[hybrid DFT (HSE06)] Be3Ca4F12O4Se [P1]: calculated min. direct gap = 7.47 eV
[hybrid DFT (HSE06)] Al40BiN39 [Cm]: calculated electronic band gap = 3.3 eV
[PET-OMat, by heating in classical dynamics] Ba2O6SrU [Fm-3m], temperature: 2400: first structural phase transition temperature (change in average-structure symmetry, MD with a universal MLIP) = 675 K
[DFT (r2SCAN)] AlCuGeP4Si [Pc]: formation energy with respect to competing phases = 24 meV atom⁻¹, cohesive energy = 4.02 eV/atom
[DFT (PBEsol)] CsCuS3Si [C2/m]: B_0 = 8 GPa
[r2SCAN+rVV10] K7BiTe2 [Immm]: shear modulus = 8 GPa, elastic modulus = 20 GPa
[DFT (r2SCAN)] La2NiSn6 [Fm-3m]: ρ = 7.53 g/cm^3, cohesive energy = 4.00 eV/atom, total DOS at the Fermi energy = 0.554 per eV per atom
[r2SCAN+rVV10] Bi15Te17Y16 [P-42m], H at an interstitial site (H_i): binding energy for single-H insertion = -0.78 eV, effective volume of one added hydrogen atom = 7.1 Å3, change in the cell's net magnetic moment due to a single hydrogen interstitial = 0.00 μ_B
[r2SCAN+rVV10] Ti5ZnSb2 [I4/mcm]: magnetic moment = 0.0 μB per atom
[hybrid DFT (HSE06)] BiLi6O8Ta [P2]: magnetic moment = 0.0 μB per atom
[DFT (r2SCAN)] divanadium pentoxide [Pnma]: self-trapping energy E_ST for electrons = 0.30 eV, self-trapped electron level depth = 0.78 eV
[DFT (r2SCAN)] Y4Cu33 [P-3m1]: ρ = 8.21 g/cm^3, formation energy with respect to competing phases = 19 meV atom⁻¹, cohesive energy = 4.02 eV/atom, total DOS at the Fermi energy = 0.43 per eV per atom
[r2SCANh] Lu2WO6 [P2/c]: formation enthalpy = -3.3 eV/atom
[DFT (r2SCAN)] Ca7Sb16SiZn16 (010) [C2/m]: specific surface energy = 0.5 J/m²
[r2SCAN+U] spinel FeO4V2: B_0 = 183 GPa
[r2SCAN+rVV10] NbRbSe2 [P63/mmc]: formation enthalpy = -1.2 eV/atom
[DFT (r2SCAN)] Al7C3N3 [P63mc]: calculated electronic band gap = 0.0 eV
[r2SCAN+rVV10] Tl2ZnGeTe4 [I-42m]: ρ = 7.21 g/cm^3, formation energy with respect to competing phases = -6 meV atom⁻¹, cohesive energy = 2.88 eV/atom
[DFT (r2SCAN)] B5O10TlZn (100) [P21/c]: specific surface energy = 1.0 J/m²
[r2SCAN+rVV10] CsSc16Te20 [C2/m]: V/N = 28 Å³/atom
[DFT (r2SCAN)] tetragonal dimanganese boride: calculated electronic band gap = 0.0 eV; vs measured: Mn2B (phase not stated): band gap 0 eV (a metal, no gap)
[DFT (r2SCAN)] Sr2Hf3N5 [R-3m]: shear modulus = 133 GPa, elastic modulus = 321 GPa
[DFT (r2SCAN)] B4MoOs [Pmma]: shear modulus = 267 GPa, elastic modulus = 629 GPa
[hybrid DFT (HSE06)] Ca2IP [R-3m]: calculated min. direct gap = 2.74 eV, calculated energy gap including spin-orbit interaction = 2.38 eV